With r²SCAN+SOC, we obtain for Sr₄Ir₂Pt₂C₃N in Fmmm (remark: doubtful: the cell and its end members may not have kept one structure) a mixing energy relative to Sr₂IrPtN₂ and Sr₂IrPtC₂ in the Pmmm structure of -36.25 meV atom⁻¹.
Calculations on Ta₃RuN₄ in P3̄m1 (in the Mo₃RuN₄ lattice) with HSE06 yield a density of states N(E) averaged over approximately EF ± 0.2 eV of 0.468 states/eV per atom.